Simulation summary

1. Ba3S4I2 (C2/c): r2SCAN and r2SCAN+rVV10 low-frequency dielectric constant 9
2. BaAgInTe3 (P2_1/m): r2SCAN and r2SCAN+rVV10 low-frequency dielectric constant 13